First-principles data

Measurements on Zn2SiO4 (willemite, R-3) find a density of 4 g/cm³ (specific gravity of mineral).
Task: estimate the r2SCAN meta-GGA result for Zn2SiO4 [Pbca].
Answer: D_calc 4.59 g/cm³, formation energy with respect to competing phases 45 meV/atom and cohesive energy per atom 4.93 eV atom⁻¹

Task: estimate the r2SCAN+rVV10 with HSE06 band edges result for a KTaO3(100) [Pm-3m]/GaAs(100) [F-43m] heterostructure, coincidence cell 2.
Answer: valence band lineup (KTaO3 measured from GaAs) -3.67 eV and conduction band lineup (KTaO3 measured from GaAs) -1.55 eV

Q: What does r2SCAN meta-GGA give for BaMo on amorphous ZrO2 (remark: a learned potential made the glass; this method failed a lab check: effective work function on HfO₂)?
A: The effective work function (EWF) is 3.56 eV.

Q: What does r2SCAN+rVV10 give for Ru(0001) [P63/mmc] on top of Bi2Te2S(0001) [R-3m]?
A: The minimum distance across the interface d_min is 2.59 angstrom and the interfacial dipole is 0.743 eV.

Q: What does a dielectric-dependent hybrid + SOC give for the PbHfO3/Pb0.5Sr0.5HfO3 heterojunction (substrate: LaInO3(001))?
A: The valence band lineup (PbHfO3 measured from Pb0.5Sr0.5HfO3) is 0.0593 eV, the computed energy gap of PbHfO3 is 3.33 eV and the computed energy gap of Pb0.5Sr0.5HfO3 is 4.34 eV.

Task: estimate the r2SCAN+rVV10 result for TiSi(110) [Pnma] on top of GeTe(11-20) [R3m].
Answer: minimum distance across the interface d_min 2.43 angstrom and interfacial dipole -0.619 eV

Task: estimate the r2SCAN meta-GGA result for the (001) surface of CaPbF4 [P4/mmm].
Answer: surface energy 0.39 J m-2

Q: What does r2SCAN+rVV10 give for the 2D heterostructure CdPSe3/BiTeCl?
A: The binding energy per unit area is 10.3 meV/Å², the interlayer separation is 3.39 angstrom and the interfacial dipole is -0.00146 eV.

Task: estimate the r2SCAN+rVV10 with HSE06 band edges result for the Re(10-11) [P63/mmc]/Ta3N5(110) [Cmcm] interface (remark: this method failed a lab check: a barrier's change between two metals on one substrate).
Answer: n-type Schottky barrier height 0.188 eV and p-type Schottky barrier height 2.05 eV

Task: estimate the r2SCAN+rVV10 with HSE06 band edges result for the WB2(0001) [P63/mmc]/BaMg2Sb2(0001) [P-3m1] interface (remark: this method failed a lab check: a barrier's change between two metals on one substrate).
Answer: n-type Schottky barrier height 0.195 eV and p-type Schottky barrier height 0.971 eV

Task: estimate the r2SCAN+rVV10 result for Pm-3m K3OI(100) on F-43m GaAs(110).
Answer: work of separation 0.749 J m-2, minimum distance across the interface d_min 1.77 angstrom and interfacial dipole -2.11 eV

Q: What does r2SCAN+rVV10 with HSE06 band edges give for P2/c InTaO4(010) on Cmce KO(111)?
A: The valence band lineup (InTaO4 measured from KO) is -3.14 eV and the conduction band lineup (InTaO4 measured from KO) is -2.02 eV.

Task: estimate the r2SCAN+rVV10 result for Au(111) [Fm-3m] on top of Rb2SnCl6(111) [Fm-3m], coincidence cell 2 (remark: this method failed a lab check: work of separation).
Answer: work of separation 0.372 J m-2

Task: estimate the r2SCAN+rVV10 with HSE06 band edges result for the 2D heterostructure PtTeS/MoO3 (remark: unreliable, as it has next to no gap).
Answer: conduction band lineup (PtTeS measured from MoO3) 0.849 eV

Task: estimate the r2SCAN+rVV10 result for SrAg5(0001) [P6/mmm] on top of MoS2(0001) [P63/mmc].
Answer: minimum distance across the interface d_min 3.02 angstrom and interfacial dipole -0.898 eV

Task: estimate the rev-vdW-DF2 result for Ge3AsP2 [C2/m].
Answer: D_calc 4.45 g/cm³ and formation energy with respect to competing phases 6 meV/atom

Task: estimate the r2SCAN+rVV10 with HSE06 band edges result for the 2D heterostructure MoTeS/PbI2 (remark: this method failed a lab check: barrier for holes).
Answer: valence band lineup (PbI2 measured from MoTeS) -0.577 eV

Q: What does r2SCAN+rVV10 give for SiSe2(100) [Ibam] on top of Si(111) [Fd-3m], coincidence cell 3?
A: The minimum distance across the interface d_min is 2.34 angstrom.

When Ag on In2O3 is measured, the Schottky barrier for electrons is 0.22 eV (single crystal, melt-grown, cleaved in ultrahigh vacuum).
Q: What does r2SCAN+rVV10 with HSE06 band edges give for Ag(001) on In2O3(11−20) (corundum structure)?
A: The n-type Schottky barrier height is -0.429 eV.

Q: What does r2SCAN+rVV10 give for Ag(111) on ZrO2-ended BaZrO3(001) (cubic perovskite structure) (remark: this method failed a lab check: a work of adhesion's change between two substrates)?
A: The work of separation is 0.820 J m-2, the Wad (capped at 2γ_metal) is 0.817 J m-2 and the Young's contact angle is 110 deg.

Q: What does r2SCAN+rVV10 with HSE06 band edges give for a Rb2O(111) [Fm-3m]/TeO3(0001) [R-3c] heterostructure?
A: The valence band lineup (Rb2O measured from TeO3) is 1.66 eV and the conduction band lineup (Rb2O measured from TeO3) is 1.26 eV.

Task: estimate the r2SCAN+rVV10 with HSE06 band edges result for the Cu3Ge(001) [Pmmn]/Pr2O2S(01-11) [P-3m1] interface (remark: this method failed a lab check: a barrier's change between two metals on one substrate; 4f levels left out).
Answer: n-type Schottky barrier height 1.73 eV and p-type Schottky barrier height 2.15 eV

Task: estimate the r2SCAN+rVV10 result for Fm-3m Pd(100) on Amm2 BaTiO3(100) (remark: this method failed a lab check: work of separation).
Answer: work of separation 1.90 J m-2

Task: estimate the r2SCAN meta-GGA result for LaVGe3 [P63/mmc].
Answer: E_form -0.64 eV atom⁻¹

Task: estimate the r2SCAN+rVV10 result for Pm-3m Sc3InN(110) on P21/c As2Se3(010) (remark: this method failed a lab check: work of separation).
Answer: work of separation 2.53 J m-2

Task: estimate the r2SCAN+rVV10 result for the 2D heterostructure MoSeS/SnS2.
Answer: binding energy per unit area 14.8 meV/Å², interlayer separation 3.38 angstrom and interfacial dipole 0.0378 eV

Q: What does r2SCAN+rVV10 give for MoSe2 monolayer in contact with Pt(110)?
A: The work of separation without relaxation is 1.67 J m-2, the interface distance d is 2.30 angstrom, the contact work function is 5.36 eV and the vacuum level with the sheet relative to that without it is -0.667 eV.

Q: What does r2SCAN+rVV10 give for Ti2N(110) [P42/mnm] on top of CuAlO2(01-12) [R-3m], coincidence cell 2 (remark: this method failed a lab check: work of separation)?
A: The work of separation is 2.33 J m-2.

Q: What does r2SCAN meta-GGA give for double perovskite Sr2AlSbO6?
A: The modulus of rigidity (G) is 118 GPa and the modulus of elasticity is 290 GPa.

Q: What does r2SCAN+rVV10 give for Sb(0001) [R-3m] on top of CaMg2Bi2(0001) [P-3m1] (remark: this method failed a lab check: work of separation)?
A: The work of separation is 0.434 J m-2.

Task: estimate the r2SCAN+rVV10 result for Sn(101) [I41/amd] on top of ZrTe(11-20) [P-6m2].
Answer: work of separation 1.36 J m-2, minimum distance across the interface d_min 2.86 angstrom and work function of Sn minus that of ZrTe 0.485 eV

Task: estimate the r2SCAN meta-GGA result for the LaNi/amorphous Al2O3 interface (remark: a learned potential made the glass; this method failed a lab check: effective work function on HfO₂).
Answer: effective work function (EWF) 3.35 eV